According to r²SCAN, orthorhombic ScAsS (space group #63) has a net magnetization of 0.00 μ_B/atom. According to r2SCAN+rVV10, rhombohedral FeS (space group #166) (remark: the magnetic order is undecided) has a net magnetization of 0.00 μ_B/atom. At the r²SCAN level, hexagonal VCr₂AlC₂ (space group #194) shows a net magnetization of 0.58 μ_B/atom. At the r2SCAN+rVV10 level, monoclinic Zn₃O₂(CO₃) (space group #4) shows a net magnetization of 0.00 μ_B/atom. At the r²SCAN level, ZnPtO2 (space group Pmna) shows a net magnetization of 0.00 μ_B/atom. At the r2SCAN+rVV10 level, orthorhombic CuInAsO₅ (space group #55) shows a net magnetization of 0.00 μ_B/atom. At the r2SCAN+U level, orthorhombic Li₃MnO₄ (space group #62) shows a net magnetization of 0.00 μ_B/atom. At the r2SCAN+D4 level, trigonal Bi₂SbSe₃ (space group #164) shows a net magnetization of 0.00 μ_B/atom.